Simulation summary

r2SCAN gives rhombohedral YNi₂RuGa₄ in R3̄m a formation energy of -0.5 eV/atom.

r2SCAN+rVV10 gives triclinic AuSCl in P1̄ a formation energy of -0.3 eV/atom.

r2SCAN predicts that Sc4AgAl in C2/m has a formation energy of -0.2 eV/atom.

r2SCAN gives orthorhombic LaSc in Cmcm a formation energy of 0.1 eV/atom.